MgTa2C (R3m) was studied in PBEsol, where its elastic Debye temperature equals 375.8 K.
Within HSE06, In2C3N6 (R32) is found to have an elastic constant C33 of 340.6 GPa, an elastic constant C44 of 15.79 GPa, a highest zone-centre vibration of the computed cell of 2128 cm⁻¹, a Poisson's ratio (Hill average) of 0.368, a longitudinal speed of sound in a polycrystal of 6.049 km/s and a transverse speed of sound in a polycrystal of 2.761 km/s.
Within r²SCAN, La3Ni2O6 (I4/mmm) is found to have a density of states within about 0.4 eV of the Fermi level of 0.192 states/eV per atom.
Within HSE06, ZnP2 (P63/mmc) (lattice parameters set to HgP2 values) (remark: doubtful: it relaxed to a cell whose proportions differ from the given one's by over 8%) is found to have a lowest optical phonon at the zone centre (negative if imaginary) of -39.37 cm⁻¹.
Within r²SCAN, PtRh2 (P-3m1) (lattice parameters set to PtPd2 values) (remark: doubtful) is found to have a Drude plasma energy (along c) of 7.077 eV.
Within r2SCAN+D3(BJ), BiSbOS2 (P4/nmm) (+3% biaxial strain parallel to (001)) (remark: without LO-TO splitting) is found to have a highest zone-center phonon frequency of 478 cm-1.
ordered Cd0.6Hg0.4Te (Imm2) was studied in PBEsol, where its lowest optical phonon at the zone centre (negative if imaginary) equals 21.31 cm⁻¹, its mean lattice thermal conductivity at 300 K equals 1.706 W/(m K) and its mean lattice thermal conductivity at 300 K with a single isotope of each element equals 1.713 W/(m K).
BaSbAs (Cmmm) (at 4.5 GPa) was studied in r2SCAN+rVV10 (remark: doubtful), where its density of states within about 0.2 eV of the Fermi level equals 0.274 states/eV per atom.